Crystal, Symmetry, Case, Method, Remark, Result
isolated Re adatom on Al(111), -, -, r2SCAN+rVV10, "this method missed its lab check on metal adatoms; the adatom is metastable, as it's lower once it enters or rearranges the surface; functionals disagree on its spin", adatom binding energy relative to the free atom (negative = bound) -4.120 eV
tetragonal rutile SnO₂, -, "pair made of a substitutional In impurity at the Sn site and H in an interstitial position, charge +1, spin 1/2, about C1 symmetry, nucleus: O with 2 Sn at 2.17 to 2.18 Å and 1 In at 2.30 Å, with the most spin", DD-PBE0 on HSE06 geometries, -, ¹⁷O hyperfine coupling (A_xx + A_yy + A_zz)/3 -51.6 MHz; uniaxial hyperfine constant b of the oxygen-17 nucleus (A∥ = a + 2b) -131 MHz; ¹⁷O nuclear quadrupole coupling e²Qq/h -13.6 MHz; ∫(ρ↑ − ρ↓) dV over the atom's Voronoi cell 0.899 electrons
manganese-doped silicon (Fd-3m) with a substitutional dopant concentration of 3.9×10²⁰ cm⁻³ (0.781 at.%), -, "periodic array of neutral dopants, at the undoped r2SCAN lattice, site symmetry -43m", r2SCAN, not checked against measurements, average bond length around Mn 2.416 angstrom; Mn off-center displacement 0.00 angstrom; mag. moment/dopant 3 μ_B; mean nearest-neighbour distance at the substitution site in the pristine host 2.357 angstrom
intermediate of the gas-phase oxidative addition Ir(EtCp)(CO) + SiH2Cl2 → IrH(SiHCl2)(EtCp)(CO), -, "triplet, with both the old and the new bonds", PBE0-D3(BJ)//ωB97X-D3(BJ), not checked against measurements; strong spin-orbit coupling is left out, enthalpy at 298 K with respect to the infinitely separated reactants -33.4 kJ mol⁻¹
bare NiAl(110), -, "ordered monolayer of the carboxylic acid C13H10O2 (R-COOH → RCOO* + ½ H2, R = biphenyl-4-yl), 4.33 molecules per nm², 2 per cell", r2SCAN+rVV10 on rev-vdW-DF2 geometries, this kind of calculation missed its lab check; such changes were mostly too negative, change in work function after coating (Δφ) -2.25 eV
otherwise H-terminated Ge(001)-(2×1), -, "reaction SbH3(g) → SbH2* + H* (dissociative adsorption; SbH2 goes to the Sn atom and H to the Ge atom) at the two atoms of one dimer (bare Ge and bare Sn), 2.56 nm² cell", r2SCAN+rVV10, one fragment hasn't reached its own site; other bonds change too, zero-point energy correction to the reaction energy from the separated reactants to the product 0.07 eV
β-PbF₂(111) slab, -, "reaction PbI* + F* → Pb vacancy + PbFI(g) at a top Pb atom (originally bonded to 7 F), 1.35 nm² cell", rev-vdW-DF2//r2SCAN+rVV10, not checked against measurements; may include a rearrangement of the surface; the vacancy's form may be peculiar to r2SCAN+rVV10, E_des of the etch product 2.88 eV
GeSe (amorphous), -, "reaction Ge-Se + HF → Ge-F + H-Se of one molecule with one Ge-Se bond, at one 2.55 Å bond picked for a low transition state, with the attacked Ge bonded to 2 Se, and the leaving Se to 2 Ge at an angle of 107° to the bond", PBE0-D3(BJ) on r2SCAN+rVV10 geometries, not checked against measurements; a learned potential made the glass, ΔE(free molecule + empty glass → pre-reaction complex) -0.24 eV
wurtzite AlN, "P6₃mc, #186", "substitutional Sb impurity at the N site, charge +1, spin 1/2, about C3v symmetry, nucleus: Al with 4 N at 1.87 to 2.12 Å, 1 Sb at 2.55 Å and 3 Al at 2.61 Å, 2.55 Å from the atom with the most spin", DD-PBE0 on HSE06 geometries, the isotropic part lacks core polarization, ²⁷Al isotropic hyperfine coupling constant -27.1 MHz; b(²⁷Al) = (A_∥ − A_iso)/2 8.71 MHz
Br/Si(100)-(2×1) with Br-Si-Si-Br dimers, -, "etch step (*Si)2(*SiBr)SiBr + H2O(g) → (*Si)2(*SiBr)Si(OH) + HBr(g) (H2O replacing Br), 1.18 nm² cell", r2SCAN+rVV10, the saddle covers only a later part of the step; the saddle may be that of another motion; so low a frequency is only rough, TS imaginary frequency (lower bound) 28 cm-1
amorphous HfOF2, -, "reaction Hf(py)2* + 4 F* → Hf vacancy + HfF4(py)2(g) (py = pyridine) at a top Hf atom (originally bonded to 6 F), 1.39 nm² cell", ωB97M-V//r2SCAN+rVV10, not checked against measurements; a state may be metastable; one site of one small amorphous model, E_des of the etch product 4.04 eV
a-SiO₂ surface at a coverage of 4.1 OH/nm², -, "band of the O-H stretch of hydrogen-bonded OH bonded to Si (the higher in wavenumber of 2 such; one mode per cell) at the reacting site after the step O-H* + O-Hf(OH)3* → (O)2Hf(OH)2* + H2O (earlier: HfCl4 binds at O-H and loses Cl as HCl, then H2O replaces the grafted group's Cl with OH, releasing HCl (three times)), 1.5 nm² cell", PBEsol, "one small patch, and a learned potential made the glass; the product may have lower forms", d_avg of the bonds involved in the stretching mode 0.999 angstrom